In3AsS3 (Cm, No. 8)
functional: HSE06
distance from arsenic to the closest atom in its first coordination shell: 2.600 Å
longest center-to-vertex distance in the As coordination polyhedron: 2.633 Å

Sc4AsSb2Bi (P2/m, No. 10)
functional: r2SCAN
distance from arsenic to the closest atom in its first coordination shell: 2.820 Å
longest center-to-vertex distance in the As coordination polyhedron: 2.831 Å

Al4PAsSb2 (Cm, No. 8)
functional: HSE06
distance from arsenic to the closest atom in its first coordination shell: 2.448 Å
longest center-to-vertex distance in the As coordination polyhedron: 2.489 Å